crystal & space group & system & functional & result \\
\hline
Ti5Re2B6 & Cmmm & partner: Cu(111) & r²SCAN+rVV10 & work of adhesion to Cu(111) (r2SCAN+rVV10) 4.15 J m⁻²; Wad/W_coh with Cu(111) (r²SCAN+rVV10) 1.11 \\
NbW9 & P2/m & partner: Cu(111) & r²SCAN+rVV10 & work of adhesion to Cu(111) (r2SCAN+rVV10) 3.90 J m⁻² \\